DFT results

vdW-DF-C09 gives CaZrRhAl (F4̄3m) a theoretical band-gap energy of 0.98 eV.
WC gives Sc2CdGa3 (P3m1) a theoretical band-gap energy of 0.00 eV.
HSE12s+SOC gives BaCu₄As₂ (Cmmm) (biaxial ε_∥ = +1.2%, (100) plane) a theoretical band-gap energy of 0.00 eV.
rSCAN predicts that Pt₂Rh₃Al₅ (P4/mmm) has a theoretical band-gap energy of 0.00 eV.
CAM-B3LYP gives Rb2LiBiCl6 (Fm-3m) a theoretical band-gap energy of 7.33 eV.
WC predicts that ZnTiIrGa (F4̄3m) (lattice fixed to that of MgTiIrGa) has a theoretical band-gap energy of 0.26 eV.
r2SCANh predicts that ScBiS₃ (R3c) (uniaxial strain ε = +1.6% along [11̄00]) has a theoretical band-gap energy of 2.48 eV.
MS-B86bl predicts that Co₂C (Pnnm) has a theoretical band-gap energy of 0.00 eV.
HSE06 gives LaNiPdAs₂ (I4̄m2) (biaxial ε_∥ = +1.5%, (110) plane) a theoretical band-gap energy of 0.00 eV.
PBEsol+D3 predicts that Cu₂SiS₃ (Imm2) (biaxial ε_∥ = -0.75%, (010) plane) has a theoretical band-gap energy of 0.23 eV. Experiment gives unstrained Cu2SiS3 (phase not stated) a band gap of 2.56 eV.
LDA gives Cu₂Pt₃ (P3̄m1) a theoretical band-gap energy of 0.00 eV.
r2SCAN+rVV10 predicts that ZrNbMn₂ (P4/mmm) has a theoretical band-gap energy of 0.00 eV.
HSE06 predicts that CdHfN₂ (I4₁/amd) has a theoretical band-gap energy of 1.57 eV.
vdW-DF-cx predicts that Co₃PtN (Pm3̄m) (biaxial ε_∥ = -2%, (001) plane) has a theoretical band-gap energy of 0.00 eV.
HSE06 predicts that ZrSn₂S₄Se₂ (Cm) has a theoretical band-gap energy of 1.13 eV.
r2SCAN gives KLaSe₂ (P6₃/mmc) a theoretical band-gap energy of 2.62 eV.
r2SCAN+SOC predicts that TiNb₂Si₂C₅ (P3m1) has a theoretical band-gap energy of 0.00 eV.
MS0 predicts that GaAsO₄ (I4₁/amd) has a theoretical band-gap energy of 2.00 eV.
HSE06 gives MgTaAu₂ (I4/mmm) a theoretical band-gap energy of 0.00 eV.
AM05 predicts that Li₆InSn (P6̄m2) (lattice fixed to that of Mg₆InSn) has a theoretical band-gap energy of 0.00 eV.
TPSSh gives NaLi₂AgI₄ (I4̄2m) (ε = -4.5% along [110], all other strain components zero) a theoretical band-gap energy of 4.09 eV.
HSE06 predicts that Sn₃TeSe₈ (R3̄m) (remark: doubtful) has a theoretical band-gap energy of 0.34 eV.
HSE06 predicts that Ba₂AuCu (R3m) (uniaxial strain ε = +2.4% along [11̄00]) has a theoretical band-gap energy of 0.00 eV.
WC gives MgZn₂SeTe₂ (Imm2) (lattice fixed to that of CdZn₂SeTe₂) a theoretical band-gap energy of 1.32 eV.
HSE06 gives Y2FeNi (P4/mmm) a theoretical band-gap energy of 0.00 eV.
HSE06 gives BeHgZn2S4 (I-42m) a theoretical band-gap energy of 2.81 eV.
rVV10 predicts that In₃Te₄ (R3̄m) (uniaxial strain ε = -0.75% along [11̄00]) has a theoretical band-gap energy of 0.00 eV.
HISS gives CO₂ (R3̄c) (at a pressure of 2 GPa) a theoretical band-gap energy of 9.70 eV.
RS-DDH predicts that ScIn4GaN6 (C2/m) has a theoretical band-gap energy of 1.35 eV.
HSE06 gives VAl (Cmmm) a theoretical band-gap energy of 0.00 eV.
HSE03 predicts that ZnO (P6₃mc) has a theoretical band-gap energy of 2.16 eV. Measurements on ZnO (wurtzite, P63mc) find a band gap of 3.2 eV.
B1WC gives ordered WS₁.₅Te₀.₅ (P3m1) (uniaxial strain ε = +2% along [112̄0]) a theoretical band-gap energy of 0.94 eV.